Calculated properties

InGaAl4P6 (C222, #21) by PBE+D3 (remark: doubtful: it includes the strain energy of another functional's geometry) -> ΔH_mix relative to GaAl2P3 (I-4m2) and InAl2P3 (I-4m2) 1.056 meV/atom